Rh4NiSr2As3 (P-4m2) / DFT (r2SCAN) / ΔH_f -0.73 eV/atom
Cr2LiNaN4 (I-4) / DFT (r2SCAN) / ΔH_f -0.52 eV/atom
C15H13BrCl2N2O3 (P-1) / r²SCAN+rVV10 / ΔH_f -0.24 eV/atom
SrLa5Se8 (I-4) / r²SCAN+rVV10 / ΔH_f -2.35 eV/atom
Y2HfO5 (P21/c) / DFT (r2SCAN) / ΔH_f -3.78 eV/atom
La6Au2O (P21/c) / DFT (r2SCAN) / ΔH_f -1.07 eV/atom
CrGdI6 (C2) / r²SCAN+U+rVV10 / ΔH_f -1.05 eV/atom
MgMnCu4In2 (P4/mmm) / DFT (r2SCAN) / ΔH_f -0.07 eV/atom
RuRh4In5 (P4/mmm) / DFT (r2SCAN) / ΔH_f -0.43 eV/atom
BiNa2SbS4 (P2/m) / DFT (r2SCAN) / ΔH_f -0.81 eV/atom
HfPd7Sb2 (I4/mmm) / DFT (r2SCAN) / ΔH_f -0.59 eV/atom
MnCu2Na2S4 (C2/m) / DFT (r2SCAN) / ΔH_f -0.82 eV/atom